Simulation summary

With HSE06, we obtain for BaSrSi<sub>4</sub>O<sub>4</sub>N<sub>4</sub> (P1) a calculated band gap of 5.78 eV.
Calculations on Np<sub>2</sub>O<sub>2</sub>Se (P-3m1) with r2SCAN yield a calculated band gap of 0.92 eV.
Calculations on K<sub>2</sub>TlSbCl<sub>6</sub> (R3) with HSE06 yield a calculated band gap of 3.39 eV.
With r2SCAN, we obtain for Hf<sub>3</sub>Pd<sub>4</sub>Bi<sub>2</sub>Sb<sub>2</sub> (I-42m) a calculated band gap of 0.36 eV.
With r2SCAN, we obtain for cubic Laves phase HfCo<sub>2</sub> a calculated band gap of 0.00 eV.
Calculations on SrMgCu<sub>2</sub>Ge<sub>2</sub> (P-3m1) with r2SCAN yield a calculated band gap of 0.00 eV.
With HSE06, we obtain for C<sub>13</sub>H<sub>8</sub>Br<sub>2</sub>ClN<sub>3</sub>O<sub>2</sub> (P-1) a calculated band gap of 2.93 eV.
With HSE06, we obtain for KBiVBr<sub>6</sub> (P-31c) a calculated band gap of 3.10 eV.